DFT results

low-density a-InGaZnO4 (ρ = 5.24 g/cm³), In atom (neighbours O at 1.99, 2.05, 2.10 and 2.14 Å; nearest metal In at 3.16 Å; 4.4 Å from the defect) at an O vacancy (charge +1; the missing O was bonded to 2 In and 2 Zn; nearest metals In at 2.2 Å, Zn at 2.4 Å, In at 2.5 Å, Zn at 2.6 Å and Ga at 3.7 Å) by HSE06 on r²SCAN geometries (remark: not checked against measurements; a learned potential made the glass; this method's Ga and In couplings were 30 to 70% too small in two measured radicals; the isotropic part lacks core polarization; this form is never the stable one in HSE06) -> ¹¹⁵In isotropic hyperfine coupling constant 70.0 MHz, smallest-magnitude principal value of the ¹¹⁵In hyperfine tensor 67.2 MHz, principal value of A(¹¹⁵In) with the second-largest magnitude 67.7 MHz, principal value of A(¹¹⁵In) with the largest magnitude 75.1 MHz